At the r2SCAN molecular dynamics level, the Sb primary knock-on atom (PKA) in GaSb in F4̄3m (bonded to 4 Ga, 144-atom cell at 0 K, kicked along [0.75 0.4 1], 54° from pointing at a bonded neighbour, on a line that passes 1.4 Å from the Sb atom 4.1 Å ahead, one trajectory after a recoil of 13.1 eV) shows a recoil atom kinetic energy after 76.83 fs of 3.19 eV, a recoil atom kinetic energy after 114.31 fs of 1.13 eV, a recoil atom kinetic energy after 172.57 fs of 0.42 eV, a recoil atom kinetic energy after 255.07 fs of 0.03 eV, a recoil atom kinetic energy after 386.69 fs of 0.09 eV and a recoil atom kinetic energy after 574.19 fs of 0.16 eV.
At the PBEsol ΔSCF on r2SCAN+rVV10 geometries level, a surface Ru atom (bonded to 6 Al and 4 Ru, and to C of the adsorbate; 0.1 Å above the adsorbate-free surface's top heavy atom; one of 4 alike) beside intact adsorbed MgCp2 on clean (110) surface of RuAl (coverage 1.00 per nm²) (remark: its lab check passed, but had no case like this; partly dissociated, with a bond stretched by over 18%; at best metastable, as a reacted form is lower) shows a ruthenium 3d5/2 core-electron binding energy shift (ΔCEBE) from the same level in the substrate of -0.03 eV.
At the HISS level, V_C near the interface of SiO₂ on the 4H polytype of SiC, (11̄00) face (0.2 Å into the 4H-SiC from interface 1, at a site bonded to 1 O + 3 Si, Fermi level at the VBM of 4H-SiC, against graphite) (remark: one site in one model; the defect moves or rebonds away from this site; its rebonding leaves an atom further out short of a bond; not checked against measurements) shows a defect formation energy E_f for q = +1 of -4.00 eV, a defect formation energy E_f for q = 0 of -2.07 eV and a defect formation energy E_f for q = -1 of 2.21 eV.
At the HSE06 on r2SCAN geometries level, an In atom (bonded to 5 O; 3.93 Å from the defect) at interstitial H (charge -1; as a hydroxyl; nearest metals In at 2.5 Å, In at 2.6 Å, In at 2.8 Å, In at 3.0 Å and In at 3.3 Å) in non-crystalline In-Ga oxide of metal composition In:Ga = 3:1 (remark: such values missed their lab check, which had only other elements; a learned potential made the glass; it may ionize in a larger cell; metals trap two of the electrons, and in HSE06 such forms are almost never as stable as charge +1) shows a C_Q(¹¹⁵In) of -158 MHz.
According to PBEsol on HSE06 geometries, a complex of a substitutional Be dopant and a substitutional Be dopant in diamond (C) (charge 0, spin 1, about C3v symmetry, nucleus: C with 4 C at 1.51 to 1.55 Å, 1.51 Å from the atom with the most spin, mean of 3 alike) has an isotropic HFCC for ¹³C of -3.64 MHz, a b(¹³C) (where A∥ = a + 2b) of 0.70 MHz and a spin density integrated over the atom's Voronoi cell of 0.005 electrons.
According to ωB97M-V//r2SCAN+rVV10, dimethylaminotrimethylsilane adsorbed on the bare (110) surface of InAs (coverage 0.64 per nm², intact) (remark: the same calculation in r2SCAN+rVV10 missed its lab check) has an electronic adsorption energy ΔE_ads, exothermic negative of -1.26 eV.
According to DFT-r2SCAN, a Fe-for-La substitution in hexagonal La₂O₃ in P3̄m1 (net spin 4 μB at charge -1 and 3 μB at charge -2) (remark: it has rearranged away from the named sites; this method missed its lab check) has an ε(−2/−1) − E_v of 3.56 eV and an E_c − ε(−2/−1) of 0.67 eV.
According to DFT-HSE06, C_Hf near the a-HfO₂/a-SiO₂ interface (0.1 Å into the amorphous SiO2 from interface 2, at a site bonded to 7 O) (remark: one site in one model; includes a wider rearrangement of the stack; not converged with the cell's size; this method missed its lab check; includes rebonding) has a mass-weighted displacement ΔQ between charge states -2 and -4 of 29.6 amu^½ Å.
At the DFT-PBEsol level, the band of the Si-H stretch of SiH2 bonded to N and O (the lower in wavenumber of 2 such; one mode per cell) at the reacting site before the step O-SiH2(NHtBu)* + H2O → O-SiH2(OH)* + tBuNH2 (earlier: SiH2(NHtBu)2 binds at O-H and loses NHtBu as tBuNH2) on amorphous InGaZnO₄ surface carrying 6.9 × 10¹⁴ OH/cm² (1.2 nm² cell) (remark: such values missed their lab check in r2SCAN+rVV10; one small patch, and a learned potential made the glass) shows a harmonic vibrational frequency of 2106 cm^-1.
At the r2SCAN ΔSCF on HSE06 geometries level, an O atom (bonded to 2 Al at 1.85 to 1.94 Å, 1 Hf at 2.32 Å and 1 Zr at 2.34 Å; 2.4 Å from the defect's centre; 0.3 Å into the amorphous Al2O3 from the interface) at an O vacancy (charge -1; spin moment 1 μB; at the interface) in a stack of (100)-oriented orthorhombic Hf₀.₅Zr₀.₅O₂ on amorphous Al₂O₃ (remark: atoms' shifts narrowly missed their lab check; one small model of the interface; the alloy is an ordered stand-in; the mean of any spin-split line) shows a defect-induced shift in the O 1s binding energy of the same atom of -0.22 eV.
According to G0W0@ωB97X-D3(BJ)//ωB97X-D3(BJ), gaseous HfCl3(OSiMe3) (name: trichloro(trimethylsiloxo)hafnium) (remark: not checked against measurements) has a vertical ionization energy from occupied level 13 (counted from the HOMO, degenerate levels as one) of 17.1 eV, a vertical ionization energy from occupied level 14 (counted from the HOMO, degenerate levels as one) of 22.5 eV, a vertical ionization energy from occupied level 15 (counted from the HOMO, degenerate levels as one) of 23.3 eV, a vertical ionization energy from occupied level 16 (counted from the HOMO, degenerate levels as one) of 24.6 eV and a vertical ionization energy from occupied level 17 (counted from the HOMO, degenerate levels as one) of 29.8 eV.
At the r2SCAN+rVV10//rev-vdW-DF2 level, the elementary step Ir(1,3-cyclohexadiene)* → Ir(cyclo[CH₂CHCHCHCHCH])* + H* over Ir(100) (chd: 1,3-cyclohexadiene) (remark: the same calculation in rev-vdW-DF2 missed its lab check) shows a transition-state energy relative to the adsorbed reactant of 0.36 eV.
At the DFT-PBEsol level, the band of the Si-H stretch of SiH bonded to three Si (4 modes per cell) at the reacting site after the step Si-H* + Ru(EtCp)(dmpd) → Si-Ru(EtCp)* + Hdmpd (dmpd = 2,4-dimethylpentadienyl) on Si(100)-(2×1), with one H on each dimer atom (1.2 nm² cell) (remark: the product may have lower forms) shows an intensity-weighted ⟨ν̃_harm⟩ of 2069 cm^-1.
According to DD-RSH-CAM, a Pd-for-In substitution in In₃AlAs₄ in P4̄3m (an ordered alloy) (remark: a charge may not be stable) has a most positive stable charge of 1 e.
At the PBE0-D3(BJ)/SMD//B3LYP-D4 level, the aqueous cleavage of the In-O bond of In(OH)2(H2O)-OIn(OH)2(H2O) (a cluster model of In2O3) by H2SO4 (3 further explicit waters, etchant at 1 mol/L, its parts already together, a path on which the metal first binds the new group) (remark: this method missed its lab check; the change with temperature is unreliable; the metal has fewer neighbors than in many solids, so may react far more easily than its film; the metal may hold too few waters; ωB97M-V's barriers on metals are below measured ones; forms with a further bridge, which can be much lower, were left out) shows a log10 of the per-bond transition state theory rate in s⁻¹ at 80 °C with 1 M preformed etchant complex of 4.3 and a log10 of the per-bond transition state theory rate in s⁻¹ at 160 °C with 1 M preformed etchant complex of 5.9.
According to DFT-r2SCAN, P migration by the interstitial mechanism in TaN in P-6m2 (at rest P takes a site of N and pushes that atom out, at the highest saddle for diffusion in three dimensions, P next to 2 N and 3 Ta) has an energy ħω of the lower of the two P modes transverse to the diffusion path (frozen lattice) of 60 meV and an energy ħω of the higher of the two P modes transverse to the diffusion path (frozen lattice) of 94 meV.
At the HSE06 (relaxed in HSE06) level, Cl-doped amorphous Ga-Zn-O (one Cl_O, Ga:Zn = 2:1) (mean over sites, Fermi level at the conduction band minimum, against ½Cl2 and ½O2) (remark: a learned potential made the glass; not checked against measurements; some of its traps are shallow in r2SCAN, and may ionise in a larger cell) shows an E^f (q = -1) of 2.88 eV.
According to ωB97M-V/SMD//B3LYP-D4, the second transition state in the aqueous cleavage of the B-O bond of B(OH)2-OSi(OH)3 (a cluster model of borosilicate glass) by F⁻ (6 further explicit waters, etchant at 1 mol/L, associative path; at this point: B-O breaks) has a B-O Wiberg bond order (bond to the leaving group) of 0.17, an intrinsic atomic orbital (IAO) charge on the B center of 0.98 e and an intrinsic atomic orbital (IAO) charge of the departing oxygen of -1.01 e.
According to r2SCAN+rVV10, a gain peak (mostly the antisymmetric deformation of CH3 bonded to three Mo) in the infrared difference spectrum (after less before, reacting groups only, field normal to the surface, 20 cm-1 line width) of the step InMe3 → InMe2* + Me* on uncovered (110) face of molybdenum (1.1 nm² cell) (remark: not checked against measurements; the product may have lower forms) has an increase in infrared intensity per cell (equivalent single line of the same height) of 2.0 km/mol.
At the DFT-r2SCAN level, zinc at the coincidence-lattice interface between Ru(0001) and the N-terminated (0001̄) face of wurtzite-structure AlN (substituting on the most compressed Ru site, one solute atom per 0.76 nm², matched at 4:3 surface cells, rotated by 30°, AlN strained by 0.5% and 0.5%) (remark: not checked against measurements; an idealized interface, with no sites tried inside the AlN) shows a ΔE_seg (bulk Ru substitutional reference, negative = exothermic segregation) of 0.39 eV.
At the RPBE level, Ti at the coincidence-site interface joining W(001) to TiN(001) (one solute atom per 0.80 nm², matched at 8:9 surface cells, rotated by 45°, TiN strained by -0.2% and -0.2%) (remark: the same calculation in r2SCAN missed its lab check; an idealized interface, with no sites tried inside the TiN) shows a ΔW_sep per solute atom (Rice-Wang), solute on the W fracture surface, negative for embrittlement of -0.51 eV.
According to DFT-PBEsol, a stepped W(110) surface with a single Zr adatom at a close-packed step has an E(step foot) − E(terrace) of -0.921 eV.
According to DFT-r2SCAN, polar orthorhombic (Pca21) HfO2 with Ti on 6.25% of the cation sites (clamped to the polar phase's (001) plane at +2% biaxial strain, in its own lowest orientation, one quasi-random Hf30Ti2O64 cell) (remark: not checked against measurements) has a pseudocubic lattice parameter, shortest axis of 4.969 Å, an intermediate axis length of the pseudocubic unit cell of 5.111 Å and a largest pseudocubic lattice parameter of 5.347 Å.
According to spin-polarized r2SCAN+rVV10 on geometries relaxed without spin, a shorted capacitor of tetragonal (P4mm) BaTiO3 (001) on SrO-ended SrRuO3(001) and under SrO-ended SrVO3(001) (17 cation planes thick, ending in TiO2, cubic perovskite SrRuO3 and cubic perovskite SrVO3 strained to fit the film, abrupt single-domain model, polarized away from the top interface, reached by spontaneous reversal from the opposite polarity) (remark: the same calculation in HSE06 missed its lab check; sensitive to spin; a band edge is near the Fermi level in r2SCAN+rVV10, so carriers may spill into the film) has an electron barrier height for polarization directed away from the interface of 0.58 eV, a Φ_n (P pointing toward the interface) of 0.06 eV, a hole Schottky barrier height with polarization pointing away from the interface of 1.64 eV and a hole Schottky barrier height with polarization pointing toward the interface of 2.16 eV.